Compound	Space group	Case	Functional	Remark	Surface formation energy [J m-2]
Cu6BeAl(100) slab	Fm-3m	-	r²SCAN	-	1.74
La4Sn3GeO14	R-3m	(11-20) surface	r²SCAN	-	1.81
ScCd2	P6222	(22-43) surface	r²SCAN	-	0.88
ZrGeSi(010) slab	Cmcm	-	r²SCAN	-	1.79
Fr2Mg2(SO4)3(110) slab	P213	-	r²SCAN	perhaps lowered by a distortion	0.65
Sn3TeSe2(010) slab	P21/c	-	r²SCAN+rVV10	-	0.26
RbBiF4(110) slab	Ama2	-	r²SCAN	perhaps lowered by a distortion	0.32
W5Mo(331) slab	Cmmm	-	r²SCAN+rVV10	-	4.00
GeSiB39As39(031) slab	Pmm2	-	r²SCAN	may be polar	1.98
Mo3Sb5Te2	I4/mmm	(312) surface	r²SCAN+rVV10	may be polar	1.35
Pb2ZrTiO6(11-23) slab	R3m	-	r²SCAN	may be polar	1.23
corundum-type In2O3(0001) slab	R-3c	-	r²SCAN	-	1.36